Simulation summary

Crystal, Case, Method, Remark, Result
gaseous RhCp(CO)(OH2), name: aqua(carbonyl)(cyclopentadienyl)rhodium, ωB97M-V//ωB97X-D3(BJ), not checked against measurements, vertical IP 6.59 eV; adiabatic ionisation energy 6.22 eV; vertical EA 0.02 eV; adiabatic electron affinity (anion is a weakly bound complex of fragments) 1.16 eV
gaseous AuCl, name: gold monochloride, CCSD(T)//ωB97X-D3(BJ), "not checked against measurements; includes a large, rough spin-orbit shift", vertical IP 10.39 eV; adiabatic ionisation energy 10.39 eV
gaseous AlMe(NHMe), name: methyl(methylamido)aluminium, B2GP-PLYP-D3(BJ)//ωB97X-D3(BJ), not checked against measurements, vertical IP 7.14 eV; adiabatic ionisation energy 6.27 eV; vertical EA 0.53 eV; AEA 0.88 eV; vertical detachment energy (VDE) of the anion 1.14 eV
gaseous RuCpCl(CO)2, name: dicarbonylchloro(cyclopentadienyl)ruthenium, ωB97M-V//ωB97X-D3(BJ), not checked against measurements, vertical IP 8.27 eV; adiabatic ionisation energy 7.93 eV; vertical EA 0.13 eV; AEA 1.08 eV; vertical detachment energy (VDE) of the anion 1.86 eV
gaseous SiH2(SiMe3), name: dihydrido(trimethylsilyl)silicon, ωB97M-V//ωB97X-D3(BJ), not checked against measurements, vertical IP 7.58 eV; vertical EA 0.97 eV; AEA 1.63 eV; vertical detachment energy (VDE) of the anion 2.24 eV
gaseous InFCl, name: chlorofluoroindium, B2GP-PLYP-D3(BJ)//ωB97X-D3(BJ), not checked against measurements, vertical IP 9.57 eV; adiabatic ionisation energy 8.54 eV; vertical EA 2.76 eV; AEA 3.29 eV; vertical detachment energy (VDE) of the anion 3.68 eV
gaseous Sr(allyl), name: (allyl)strontium, CCSD(T)//ωB97X-D3(BJ), not checked against measurements, vertical IP 5.06 eV; adiabatic ionisation energy 5.00 eV; vertical EA 0.85 eV; AEA 0.93 eV; vertical detachment energy (VDE) of the anion 0.96 eV
gaseous SiCl3(NiPr2), name: trichloro(diisopropylamino)silane, B2GP-PLYP-D3(BJ)//ωB97X-D3(BJ), not checked against measurements, vertical IP 8.69 eV; adiabatic ionisation energy 8.20 eV; AEA 0.08 eV; vertical detachment energy (VDE) of the anion 2.27 eV
gaseous B(SiCl3)Cl2, name: dichloro(trichlorosilyl)borane, ωB97M-V//ωB97X-D3(BJ), not checked against measurements, vertical IP 10.71 eV; adiabatic ionisation energy 9.92 eV; vertical EA 1.00 eV; AEA 1.55 eV; vertical detachment energy (VDE) of the anion 2.01 eV
gaseous Co(SiCl3)(CO)2, name: dicarbonyl(trichlorosilyl)cobalt, PBE0-D3(BJ)//ωB97X-D3(BJ), not checked against measurements; a ground state's spin is unsure, vertical IP 8.31 eV; adiabatic ionisation energy 7.21 eV; vertical EA 1.60 eV; AEA 2.65 eV
gaseous CF2ClBr, name: bromochlorodifluoromethane, PBE0-D3(BJ)//ωB97X-D3(BJ), -, vertical IP 11.15 eV; adiabatic ionisation energy 10.80 eV
gaseous Ni(iPr-amd), "name: (N,N'-diisopropylacetamidinato)nickel", r2SCAN-D4//ωB97X-D3(BJ), not checked against measurements, vertical IP 6.13 eV; adiabatic ionisation energy 5.94 eV; vertical EA 0.49 eV